Computed values

Formula	Symmetry	Theory	E_f [eV per atom]	expt.
Ir6Sr5O18	#204	r2SCAN meta-GGA	-1.6	-
In3CuP2Te2	#115	r2SCAN+rVV10	-0.3	-
SnZnTl2Te4	#121	r2SCAN+rVV10	-0.4	-
Hf2CBi	#194	r2SCAN meta-GGA	-0.7	-
CuHg2BSe4	I-4	HSE06 hybrid DFT	-0.3	-
AuPtBa6	#11	r2SCAN meta-GGA	-0.5	-
La2Be2O5	C2/c	r2SCANh	-3.4	-
NiErSi3	#65	r2SCAN meta-GGA	-0.7	-
ullmannite-type PdSbSe	-	DFT-LDA	-0.5	-
AlTi2B2	#187	r2SCAN meta-GGA	-0.8	-
Ti2Pd2Au	Cmcm	DFT (PBEsol)	-0.6	-
ZrCl (zirconium(I) chloride)	#166	r2SCAN+D4	-1.6	formation enthalpy -1.37 eV/atom (single crystal, 298.15 K)